Calculated properties

hexagonal GaN, Pd substitutional on Ga (PdGa), charge 0, spin 3/2, about C3v symmetry, nucleus: Ga with 4 N at 1.94 to 1.95 Å, 3.21 Å from the atom with the most spin, mean of 3 alike
functional: r2SCAN on HSE06 geometries
remark: the isotropic part lacks core polarization; in a test radical the isotropic part was over 25% off the all-electron value
isotropic ⁶⁹Ga hyperfine coupling a: -9.49 MHz
axial ⁶⁹Ga hyperfine coupling b (A∥ = a + 2b): 0.78 MHz